DFT results

crystal & space group & case & theory & result \\
\hline
BeHgMg2S4 & R3m & - & r2SCAN+rVV10+SOC & orientationally averaged effective hole mass (harmonic average) 0.913 mₑ \\
MgGa2Se4 & P-42m & - & LDA & elastic constant C13 30.66 GPa; elastic constant C33 54.01 GPa; elastic constant C44 23.89 GPa; Poisson's ratio (Hill) 0.299; v_L (polycrystal) 3.914 km/s; polycrystalline shear wave velocity 2.095 km/s \\
WNi6Sn & P4/mmm & - & HSE06 & computed VBM–CBM gap 0.0 eV \\
BaCaBi2O4I2 & Amm2 & +3% biaxial strain in the (001) plane, other dimensions held & HSE06 & computed VBM–CBM gap 3.7 eV \\